First-principles data

When the initial uptake of tetraisopropoxohafnium after the inhibitor aniline (100 Pa; a full layer wherever it stays) on bare W(110) versus amorphous Si3N4 with surface densities of 4.3 nm⁻² NH2 and 4.3 nm⁻² NH (precursor partial pressure 10 Pa) is calculated with transition-state theory on r2SCAN+rVV10 (no better than guessing on published processes) (remark: this method missed its lab check on sticking probabilities; first steps on ideal surfaces, not a film's selectivity; one patch of a glass that a learned potential made; the slab has a lower form; this approach missed its lab check on selectivity; uptake on W(110) may be too high), the log10 of the relative uptake rate on W(110) versus Si3N4 at 150 °C is 0.0, the log10 of the relative uptake rate on W(110) versus Si3N4 at 250 °C is 0.0 and the log10 of the relative uptake rate on W(110) versus Si3N4 at 350 °C is 0.5.